DFT results

formula  space group  system  method  result
Cs2CoMn2S4  I-42d  -  r2SCAN meta-GGA  ΔE_f -1.2 eV per atom
perovskite SrHfS3  -  -  r²SCAN+rVV10  mean atomic volume 23 Å3/atom
KIrCl2F4  #15  -  r2SCAN meta-GGA  max. atomic moment 0.81 Bohr magnetons; net magnetization 0.00 T; energy by which FM order is favored over the best competing order -9 meV per magnetic atom
TmCuW2O8  #2  -  r2SCAN meta-GGA  ΔE_f -2.5 eV per atom
NaCoFeO3  #9  -  r²SCAN+U  ΔE_f -1.6 eV per atom
YRh3In2  #164  -  r2SCAN meta-GGA  net magnetization 0.0 μB per atom
OsIr2PtSi4  Pm  no spin  r2SCAN meta-GGA  bulk elastic modulus 230 GPa
ScSn2NbO6  #163  -  r²SCAN+rVV10  ΔE_f -2.5 eV per atom